Simulation summary

Crystal; Space group; Case; Functional; Remark; Result
B2 CoAl; -; -; DFT-PBEsol; -; density of states within about 0.4 eV of the Fermi level 0.422 states/eV per atom
Ba1 Hf2 Se12 Sr1; -; nanosheet; DFT-PBE; doubtful; density of states within about 0.4 eV of the Fermi level 0.394 states/eV per atom
As1 Ga3 P1 Sb1; P3m1, No. 156; beryllium atom occupying a gallium lattice site (next to 1 As and 3 Sb), 1 out of 12; DFT-PBE; -; density of states within about 0.4 eV of the Fermi level 0.088 states/eV per atom
Au5Sb; R32; P substituting for Sb, 1 in 4; TPSS; -; density of states within about 0.4 eV of the Fermi level 0.306 states/eV per atom
Fe1 Mn1 Ni6; Fm-3m, No. 225; neutral nickel-on-iron antisite, supercell of 32 atoms; DFT-PBEsol; -; "density of states within about 0.4 eV of the Fermi level 0.970 states/eV per atom; spin polarisation near the Fermi level -32.99 %; net spin moment of the cell 37.23 μB; largest spin moment on one atom 3.073 μB"
Hf1 O4 W1; P4/mmm, No. 123; -; DFT-r2SCAN; -; density of states within about 0.4 eV of the Fermi level 0.598 states/eV per atom
Cu3 Ni1; Cmmm, No. 65; neutral copper-on-nickel antisite, supercell of 32 atoms; DFT-PBE; -; density of states within about 0.4 eV of the Fermi level 0.506 states/eV per atom
Co3 Ge1 Si2 Ti3; P31m, No. 157; aluminum atom occupying a silicon lattice site, 1 out of 6; TPSS; doubtful: the average over energy may be far from the value at the Fermi level itself, and can even change the other way; density of states within about 0.4 eV of the Fermi level 0.689 states/eV per atom
Ti2TaGe3; P2/c; -; DFT-PBEsol; -; density of states within about 0.4 eV of the Fermi level 0.596 states/eV per atom
Ti2NbVN4; Pmmm; -; DFT-PBEsol; -; density of states within about 0.4 eV of the Fermi level 0.550 states/eV per atom
Se4 Sn1 Ta1; P2/m, No. 10; indium atom occupying a tin lattice site, 1 out of 4; rev-vdW-DF2; -; density of states within about 0.4 eV of the Fermi level 0.344 states/eV per atom
Al6 Nb1 Ti1; C2/m, No. 12; zinc atom occupying an aluminum lattice site (next to 8 Al, 1 Nb and 3 Ti), with 16.7% zinc; DFT-PBE; -; density of states within about 0.4 eV of the Fermi level 0.429 states/eV per atom
Cr1 Mn1 O4; Cmmm, No. 65; neutral vacant chromium site, supercell of 24 atoms; DFT-PBE; -; "density of states within about 0.4 eV of the Fermi level 0.403 states/eV per atom; spin polarisation near the Fermi level -25.00 %; net spin moment of the cell 8.36 μB; largest spin moment on one atom 2.368 μB"
PdGa5; I4/mcm; neutral Pd vacancy, 24-atom cell; DFT-PBE; doubtful; density of states within about 0.4 eV of the Fermi level 0.308 states/eV per atom
Mn1 Se2 Ta1 Te2; P-6m2, No. 187; lead atom occupying a manganese lattice site, 1 out of 4; r2SCAN+rVV10; not the ground state; "density of states within about 0.4 eV of the Fermi level 0.518 states/eV per atom; spin polarisation near the Fermi level 17.10 %; largest spin moment on one atom 3.602 μB"
Si2CGe; P3m1; neutral Li interstitial, 32-atom cell; PBE+D3(BJ); -; density of states within about 0.4 eV of the Fermi level 0.201 states/eV per atom
Cr3Si-type Nb₃Sb; -; -; DFT-r2SCAN; -; density of states within about 0.4 eV of the Fermi level 0.662 states/eV per atom
PbVSe3; P63/mmc; -; DFT-PBE; -; "density of states within about 0.4 eV of the Fermi level 0.720 states/eV per atom; spin polarisation near the Fermi level 53.40 %; largest spin moment on one atom 0.657 μB"
Ge3 Si3 V1 W2; Cm, No. 8; -; DFT-r2SCAN; -; "density of states within about 0.4 eV of the Fermi level 0.283 states/eV per atom; energy of mixing from VW2Si6 and VW2Ge6 in the C2/m structure 30.51 meV/atom"
HfSn3Se8; P2/m; Te substituting for Se (site 3 of 4), 1 in 16; LAK; -; density of states within about 0.4 eV of the Fermi level 0.061 states/eV per atom
Hf4CN3; I4/mmm; -; DFT-PBEsol; -; density of states within about 0.4 eV of the Fermi level 0.249 states/eV per atom
Hf1 Si8 Ti2 Zr1; Cm, No. 8; niobium atom occupying a titanium lattice site, 1 out of 4; DFT-PBEsol; -; density of states within about 0.4 eV of the Fermi level 0.327 states/eV per atom
C2 Hf1 Zr1; Pmmn, No. 59; neutral vacant zirconium site, supercell of 32 atoms; DFT-PBEsol; -; density of states within about 0.4 eV of the Fermi level 0.258 states/eV per atom
C3 Hf3 N1 Zr1; R3m, No. 160; phosphorus atom occupying a carbon lattice site (site 3 of 3), 1 out of 12; DFT-PBEsol; -; density of states within about 0.4 eV of the Fermi level 0.195 states/eV per atom
Fe1 Ni3; Cmmm, No. 65; copper atom occupying a nickel lattice site (next to 2 Fe and 10 Ni), with 16.7% copper; DFT-PBE; -; "density of states within about 0.4 eV of the Fermi level 0.976 states/eV per atom; spin polarisation near the Fermi level -56.05 %; net spin moment of the cell 8.182 μB; largest spin moment on one atom 2.660 μB"
Mo1 Nb2 Si8 Ti1; C222, No. 21; neutral vacant niobium site, supercell of 24 atoms; DFT-PBEsol; -; density of states within about 0.4 eV of the Fermi level 0.345 states/eV per atom
Al3 Sc2 Ta2; Cmmm, No. 65; neutral tantalum-on-aluminum antisite, supercell of 28 atoms; optB88-vdW; -; density of states within about 0.4 eV of the Fermi level 0.665 states/eV per atom
C3 Ta1 W2; P-6m2, No. 187; -; revTPSS; -; density of states within about 0.4 eV of the Fermi level 0.367 states/eV per atom
ThCr2B6; Immm; F substituting for B (site 2 of 2), 8.33% F; DFT-PBEsol; -; density of states within about 0.4 eV of the Fermi level 0.451 states/eV per atom
Ge1 Mn3; Pm-3m, No. 221; neutral vacant germanium site, supercell of 32 atoms; DFT (LDA); -; "density of states within about 0.4 eV of the Fermi level 1.367 states/eV per atom; spin polarisation near the Fermi level 41.56 %; net spin moment of the cell 35.66 μB; largest spin moment on one atom 1.698 μB"
Co6 Ta1 W1; P4/mmm, No. 123; niobium atom occupying a tungsten lattice site, 1 out of 4; DFT-PBEsol; -; density of states within about 0.4 eV of the Fermi level 0.940 states/eV per atom
C2 Nb1 Sc1; R-3m, No. 166; biaxially strained by -0.5% in the (0001) plane ({111} in cubic notation); rev-vdW-DF2; -; density of states within about 0.4 eV of the Fermi level 0.176 states/eV per atom